Computed values

| Formula | Case | Functional | Remark | Result |
|---|---|---|---|---|
| amorphous Al2O3 with a surface OH density of 7.2 nm⁻² | surface O atom (bonded to H and Al, and to B of the adsorbate; 0.6 Å below the adsorbate-free surface's top heavy atom) beside intact adsorbed BMe3, coverage 0.90 per nm² | r2SCAN ΔSCF on r2SCAN+rVV10 geometries | its lab check passed, but had no case like this; one small patch, and a learned potential made the glass; the surface is metastable, as it has a lower form | core-level O 1s binding energy (from the vacuum level of the adsorbate-free surface, calibrated to one measured line) 537.34 eV; core-level O 1s binding-energy shift (relative to the substrate's own line) 1.31 eV; initial-state part of the O 1s shift (relative to the substrate's own line) 0.62 eV; final-state (screening) part of the O 1s shift (relative to the substrate's own line) 0.69 eV |
| α-cristobalite SiO2(101) with 4.9 single silanols per nm² | surface O atom (bonded to H and Si, and to Hf of the adsorbate; level with the adsorbate-free surface's top heavy atom) beside the adsorbed product of the step Hf-O-H* + Zr(NMe2)4 → Hf-O-Zr(NMe2)3* + HNMe2 (earlier: HfCl4 binds at O-H and loses Cl as HCl, then H2O replaces the grafted group's Cl with OH, releasing HCl (three times)), coverage 0.61 per nm² | PBEsol ΔSCF on r2SCAN+rVV10 geometries | its lab check passed, but had no case like this; the product may have lower forms | core-level O 1s binding energy (from the vacuum level of the adsorbate-free surface, calibrated to one measured line) 539.31 eV; core-level O 1s binding-energy shift (relative to the substrate's own line) 1.37 eV |